First-principles data

Within r2SCAN, MnPtO3 [R-3] is found to have a net magnetization of 0.00 μB/atom.